Compound  Symmetry  Functional  Result
BaSn$_{2}$P$_{2}$  R$\bar{3}$m, no. 166  r²SCAN+rVV10  reflectance at a wavelength of 450 nm 48 %; reflectance at a wavelength of 550 nm 48 %; reflectance at a wavelength of 633 nm 46 %; reflectance at a wavelength of 650 nm 46 %
CrSnS$_{3}$  R$\bar{3}$, no. 148  r²SCAN+rVV10  atomic volume 20.9 A^3/atom
Ba5Ho8Mn4O21  I4/m  r²SCAN+U  average spin moment m$_{s}$ per Mn site including the moments it induces 5 μ_B
Tl$_{2}$NbBr$_{2}$Cl$_{4}$  C2/m, no. 12  r²SCAN+rVV10  largest local spin moment inside an integration sphere 0.61 μ_B